Computed values

r²SCAN+rVV10 predicts that atomic H adsorbed on TiN(111), with a full layer of NH in the places of the next N (adsorbate loading of 1.08 per nm²) (remark: an idealized termination) has an adsorption-induced deformation energy of the surface of 1.02 eV, an interaction energy of the strained adsorbate and surface in the distortion/interaction analysis of -3.12 eV, a dispersion component of the adsorption energy from the nonlocal correlation functional of -0.04 eV, a ΔZPE_ads of 0.31 eV and a harmonic wavenumber of the highest-frequency adsorbate mode of 3333 cm^-1. r²SCAN+rVV10 gives Al (space group Fm-3m) a change in equilibrium volume relative to rev-vdW-DF2 of -4.0 %.